Simulation summary

1. (100)-oriented O2Si surface [I41/amd], 7.0 Å thick layer: LDA (remark: doubtful: it includes the strain energy of another functional's geometry) surface energy 1.6 J/m² [lab value: O2Si (amorphous): mean surface energy = 0.259 J/m² (296 K, surface enthalpy, dried precipitated silica gel, heat of solution calorimetry)]
2. (010)-oriented CoSiV surface [Pnma], 7.0 Å thick layer: MACE-MPA-0 (machine-learned potential) surface energy 2.7 J/m²
3. TiMo [Cmmm], (100) surface, 7.9 Å film: optB86b-vdW (remark: doubtful: it includes the strain energy of another functional's geometry) surface energy 2.7 J/m²
4. (11-20)-oriented ordered K2Se0.5Te0.5 surface [R-3m], 8.3 Å thick layer: GGA-PBEsol surface energy 0.2 J/m²
5. (100)-oriented ordered W0.5Mo0.5Si2 surface [C2/m], 11.7 Å thick layer: RPBE (remark: doubtful: it includes the strain energy of another functional's geometry) surface energy 2.4 J/m²
6. (100)-oriented AlAs3In2 surface [I-4m2], 8.4 Å thick layer: SevenNet-l3i5 (machine-learned potential) surface energy 0.5 J/m²
7. Co2B [I4/mcm], (101) surface, 6.4 Å film: GGA-PBEsol surface energy 3.1 J/m²
8. (100)-oriented NiPdSi2 surface [Pmn21], 11.9 Å thick layer: LDA (remark: doubtful: it includes the strain energy of another functional's geometry) surface energy 1.8 J/m²
9. TaNi2 [I4/mmm], (110) surface, 11.2 Å film: MACE-MPA-0 (machine-learned potential) surface energy 2.0 J/m²
10. (110)-oriented C2TiV surface [P4/mmm], 8.4 Å thick layer: r²SCAN surface energy 1.4 J/m²
11. (010)-oriented Al2BaIn2 surface [Imm2], 7.1 Å thick layer: GGA-PBEsol surface energy 0.7 J/m²
12. (100)-oriented GaIn2P3 surface [Imm2], 4.0 Å thick layer: LDA surface energy 0.7 J/m²
13. (100)-oriented ScSn2V surface [Pmn21], 6.4 Å thick layer: LDA (remark: doubtful: it includes the strain energy of another functional's geometry) surface energy 1.0 J/m²
14. GaAlNP [P3m1], (11-20) surface, 6.9 Å film: r²SCAN (remark: doubtful: it includes the strain energy of another functional's geometry) surface energy 0.4 J/m²
15. RhPt [P4/mmm], (110) surface, 5.8 Å film: PET-OMAD-S (machine-learned potential) surface energy 2.3 J/m²
16. BaCu2PAs [I4mm], (100) surface, 6.1 Å film: GGA-PBEsol surface energy 0.9 J/m²
17. (010)-oriented Si2TaTi surface [P-6m2], 4.4 Å thick layer: r²SCAN (remark: doubtful: it includes the strain energy of another functional's geometry) surface energy 1.9 J/m²
18. LaY [R3m], (11-20) surface, 7.4 Å film: rev-vdW-DF2 (remark: doubtful: it includes the strain energy of another functional's geometry) surface energy 1.0 J/m²
19. (100)-oriented CdPt2Sr2 surface [Immm], 9.1 Å thick layer: CHGNet 0.3.0 (machine-learned potential) surface energy 0.5 J/m²
20. (010)-oriented Bi2Pb2Te5 surface [Cm], 9.5 Å thick layer: PET-OMAD-S (machine-learned potential) surface energy 0.2 J/m²
21. (010)-oriented MnP-type GePd surface, 7.1 Å thick layer: CHGNet 0.3.0 (machine-learned potential) surface energy 0.6 J/m²
22. (010)-oriented Al2In2N3P surface [Cm], 7.0 Å thick layer: RPBE+D3 (remark: doubtful: it includes the strain energy of another functional's geometry) surface energy 1.2 J/m²
23. zinc-blende MgSe [F-43m], (110) surface, 10.5 Å film: rSCAN (remark: doubtful: it includes the strain energy of another functional's geometry) surface energy 0.5 J/m²
24. (001)-oriented ordered Ge0.5Sn0.5O2 surface [P21/c], 5.1 Å thick layer: SevenNet-l3i5+D3(BJ) (machine-learned potential) surface energy 1.4 J/m²
25. (001)-oriented Cu4Pt surface [Immm], 6.5 Å thick layer: GGA-PBEsol surface energy 2.1 J/m²
26. wurtzite CdS [P63mc], (11-20) surface, 4.2 Å film: GGA-PBEsol (remark: doubtful: it includes the strain energy of another functional's geometry) surface energy 0.4 J/m²
27. (11-20)-oriented MoP surface [P-6m2], 11.2 Å thick layer: GGA-PBE (remark: doubtful: it includes the strain energy of another functional's geometry) surface energy 2.5 J/m²
28. (010)-oriented IrO4W surface [Cmmm], 13.5 Å thick layer: MACE-MPA-0 (machine-learned potential) surface energy 0.8 J/m²
29. (11-20)-oriented AuCuSn2 surface [P-6m2], 6.3 Å thick layer: GGA-PBEsol surface energy 0.9 J/m²
30. VTaC2 [R-3m], (11-20) surface, 7.7 Å film: GGA-PBEsol (remark: doubtful: it includes the strain energy of another functional's geometry) surface energy 3.5 J/m²
31. (100)-oriented AlGa2Sb3 surface [Imm2], 8.7 Å thick layer: PET-OMAD-S (machine-learned potential) surface energy 0.5 J/m²
32. (010)-oriented ordered WSi1.5Ge0.5 surface [Amm2], 9.1 Å thick layer: GGA-PBEsol surface energy 2.3 J/m²